DFT results

| compound | space group | system | functional | substitution energy [eV] |
|---|---|---|---|---|
| tetragonal Ge1 Te1 Zr1 | P4/nmm, tetragonal | Br-on-Te substitution, sublattice concentration 1/8 | LDA | -0.41 |